Within r²SCAN, tricalcium divanadate (space group R-3m) is found to have a shear elastic modulus of 43 GPa and a modulus of elasticity in tension of 112 GPa.
Within HSE, LaCu7O12 (lanthanum copper oxide) (space group Im-3) is found to have a theoretical bandgap of 1.8 eV.
Within r²SCAN+U, MnFeGaO4 (manganese iron gallium oxide) (space group Imma) is found to have a density ρ of 5.30 g/cm³ and a decomposition energy ΔE_d (compound minus competing phases) of 8 meV per atom.
The (311) surface plane of Sc6Ru7Al16 intermetallic (space group Fm-3m) was studied in GGA-PBEsol, where its E_surf equals 1.9 J m⁻².
KNa3Ga4Se6 (potassium sodium gallium selenide) (space group C2/m) was studied in r²SCAN+rVV10, where its density ρ equals 4.14 g/cm³, its decomposition energy ΔE_d (compound minus competing phases) equals -11 meV per atom and its atomisation energy per atom equals 3.37 eV/atom.
Within GGA-PBEsol, the (130) surface plane of Pt3Ge2 (platinum germanide) (space group Cmcm) is found to have an electron work function of 5.0 eV.
Within r²SCAN+rVV10, thallium(I) orthoborate (space group P63/m) is found to have a shear elastic modulus of 14 GPa and a modulus of elasticity in tension of 36 GPa.
Sr2Bi2S5 (strontium bismuth sulfide) (space group P-3m1) was studied in HSE06+D3, where its E_form equals -1.3 eV/atom.
Within r²SCAN+U, Ca16V15MoO48 (calcium vanadium molybdenum oxide) (space group P-1) is found to have a compression modulus of 185 GPa.
The (212) surface plane of NbZnAl2 intermetallic (space group P4/mmm) was studied in r²SCAN+rVV10, where its E_surf equals 1.8 J m⁻².
Cu3Ta22S36 (copper tantalum sulfide) (space group Cm) was studied in r²SCAN, where its magnetic moment equals 0.0 Bohr magnetons per atom.
Within r²SCAN, Mo4Cr5 intermetallic (space group I4/mmm) is found to have a largest atomic magnetic moment of 2.67 μB, a saturation magnetisation μ_0M_s of 0.00 T, an absolute spin polarisation at the Fermi level of 0.00 % and an E(lowest non-FM order) − E(FM) of -221 meV per magnetic atom.
Within r²SCAN, Sc3NiC4 (scandium nickel carbide) (space group Immm) is found to have a shear elastic modulus of 132 GPa and a modulus of elasticity in tension of 320 GPa.
Within r²SCAN, the (102) surface plane of AgMg2AlSe4 (silver magnesium aluminum selenide) (space group I-42m) is found to have an E_surf of 0.5 J m⁻².
α-gadolinium disilicate(001) was studied in band alignment (HSE06, as a correction to r²SCAN), where its HSE06 conduction band offset relative to InP equals 2.85 eV, its E_v(InP) − E_v at the HSE06 level equals 2.21 eV and its limiting energy barrier from InP at the lowest-energy facet with the HSE06 hybrid functional equals 2.21 eV.
BaHgO2 (barium mercury oxide) (space group R-3m) was studied in r²SCAN+rVV10, where its shear elastic modulus equals 9 GPa and its modulus of elasticity in tension equals 25 GPa.